crystal; system; method; remark; total spin population on the Al atoms [electrons]; total spin population on the O atoms [electrons]
theta-Al2O3; oxygen divacancy (VO–VO), q = +1, S = 1/2, 3-fold and 3-fold coordinated O sites with mean Al–O distances of 1.83 and 1.79 Å, approximate C1 symmetry; DD-PBE0 on HSE06 geometries; this charge is never the stable one; 0.72; 0.28